DFT results

orthorhombic As2 Ir1 Li1 (Pnnm) / r²SCAN / average volume per atom: 15 A^3/atom
monoclinic O4 Ra2 Ti1 (P2_1/c) / r²SCAN / E_form: -3.2 eV/atom
orthorhombic Hg2 Mg1 (Fddd) / r²SCAN / E_form: -0.1 eV/atom [measured: Hg2 Mg1 (I4/mmm): formation enthalpy -60.5 kJ/mol (298 K, Knudsen effusion mass spectrometry)]
tetragonal Cd1 Li2 Sb2 Zn1 (P-4m2) / r²SCAN+rVV10 / density: 5.47 g/cm3 / E_hull (compound itself excluded from the hull): 43 meV/atom / crystal binding energy relative to isolated atoms: 2.38 eV/atom
LiCaTl (P-6m2) / r²SCAN / E_form: -0.3 eV/atom
hexagonal Br1 N3 Sr2 U1 (P6_3/mmc), temperature: 300 / Boltzmann equation in r²SCAN / mean κ_lat at T = 300 K obtained by solving the phonon Boltzmann equation with r2SCAN force constants: 4.90 W/mK / minimum over directions of the r2SCAN lattice thermal conductivity (LTC) at 300 K: 1.76 W/mK / κL,max/κL,min (r2SCAN, 300 K): 3.7 / mean phonon Γ/ω (r2SCAN, 300 K): 1.6 % / wave-like tunneling fraction of the lattice thermal conductivity at 300 K from the Boltzmann transport equation with r2SCAN: 2 %
hexagonal Pb1 Te1 (P6_3/mmc), temperature: 600, bands: hse06, doping: 20 / Boltzmann transport in two models of scattering (r²SCAN's bands fitted to HSE06's, with spin-orbit coupling) / two-signed S(600 K): -8 μV K⁻¹
tetragonal Ir1 La1 Os5 Zr2 (I4mm) / r²SCAN (remark: the magnetic order is undecided) / total magnetic moment per atom: 0.1 μ_B/atom